Calculated properties

| Formula | Space group | Case | Functional | Result |
|---|---|---|---|---|
| Li₂O₆TiW | #146 | - | LDA+U | harmonic average of the effective mass of holes over crystal directions 1.933 m₀ |
| N₃Nb₂Ta | #12 | pressure: 2.5 GPa | revPBE | N(E) within ~0.4 eV of EF 0.415 states/eV per atom |
| ordered ZrIn₁.₅Al₁.₅ | #115 | uniaxial strain ∥ [001]: +1.5% | PET-OMAD-S (machine-learned potential) | V/N 19.3 Å³ per atom |
| PdSeTe | #156 | biaxial ε∥ = +1.5%, (0001) plane | PBE+D3(BJ) | V/N 21.7 Å³ per atom |